Task: estimate the r²SCAN result for orthorhombic trititanium aluminide (Ti₃Al) (space group Pmmn).
Answer: field gradient Vzz (Al) 0.47 ×10²¹ V/m², field gradient's asymmetry (Al) 0.60, quadrupole coupling size (Al) 1.66 MHz and highest NQR line (Al) 0.468 MHz

Q: What does r²SCAN give for orthorhombic BaNd₂O₄ (space group Pnma)?
A: The field gradient Vzz (Ba) is -5.68 ×10²¹ V/m², the field gradient's asymmetry (Ba) is 0.69, the quadrupole coupling size (Ba) is 32.4 MHz and the highest NQR line (Ba) is 17.4 MHz.

Task: estimate the r²SCAN result for monoclinic LaY₂ScS₄ (space group P2/m).
Answer: field gradient Vzz (La) -2.41 ×10²¹ V/m², field gradient's asymmetry (La) 0.56, quadrupole coupling size (La) 12.0 MHz, highest NQR line (La) 2.49 MHz, field gradient Vzz (Sc) -0.26 ×10²¹ V/m² and field gradient's asymmetry (Sc) 0.37

Task: estimate the r²SCAN result for YbNi2Ge2 (space group I4/mmm).
Answer: field gradient Vzz (Ni) 0.00 ×10²¹ V/m², field gradient Vzz (Ge) 7.59 ×10²¹ V/m², field gradient's asymmetry (Ge) 0.00, quadrupole coupling size (Ge) 36.0 MHz and highest NQR line (Ge) 5.99 MHz